InGaZnO4 (space group P2/m), N on O's site next to Sn on In's site, Ga and Zn ordered in rows, charge 0, on the O site with 1 Ga at 1.94 Å and 3 In at 2.21 to 2.23 Å and the In site with 6 O at 2.17 to 2.23 Å by r2SCAN (remark: such values missed their lab check) => initial-state O 1s core-level binding-energy shift relative to the perfect crystal, averaged over 2 atoms 2.3 Å from the defect center 0.11 eV, initial-state O 1s core-level binding-energy shift relative to the perfect crystal, averaged over 2 atoms 2.5 Å from the defect center 0.29 eV, O 1s binding energy shift relative to defect-free bulk in the initial-state approximation (single atom 3.0 Å from the defect centre) -0.06 eV, O 1s binding energy shift relative to defect-free bulk in the initial-state approximation (single atom 3.2 Å from the defect centre) 0.31 eV, O 1s binding energy shift relative to defect-free bulk in the initial-state approximation (single atom 3.4 Å from the defect centre) -0.18 eV, initial-state O 1s core-level binding-energy shift relative to the perfect crystal, averaged over 2 atoms 3.7 Å from the defect center -0.08 eV